- YMg3Au4 [P4/mmm]: DFT (r2SCAN) shear modulus 31.2 GPa, Young's modulus 84.0 GPa, Poisson ratio 0.35, density 10.3 g/cm³, hydrostatic bulk modulus 90.4 GPa, universal anisotropy index 0.53
- Ba2H3I [P-3m1]: DFT (r2SCAN) hole mass (in the ab plane) 0.33 m_e, hole mass (along c) 36 m_e
- UMnO4 [Cmmm, No. 65]: hybrid DFT (HSE06) sizes of the largest moments within atomic spheres (Mn) 4.16 μB, sizes of the largest moments within atomic spheres (U) 0.14 μB; vs experiment: UMnO4 (Imma): ordered moment = 4.9 μB (for Mn, neutron diffraction)
- In2USnO8 [Cmmm]: DFT (r2SCAN) volume 13.2 Å³/atom
- RuYbB4 [Pbam, No. 55]: DFT (r2SCAN) states at the Fermi level 0.48 per eV per atom
- GaNi2Sc2 [Immm, No. 71]: DFT (r2SCAN) reflectance (450 nm) 49 %, reflectance (550 nm) 49 %, reflectance (633 nm) 51 %, reflectance (650 nm) 53 %
- Ni3Te2 [R32, No. 155]: hybrid DFT (HSE06) theoretical band gap 0.00 eV
- PtP2S6 [R3, No. 146]: r²SCAN+rVV10 shifted to the HSE06 gap refractive index at 589 nm (across c) 4.06, refractive index at 589 nm (along c) 3.22